formula; symmetry; system; method; electron work function [eV]
ZrYP2 (10-10) surface; No. 166; 11.0 Å film; SOGGA; 3.76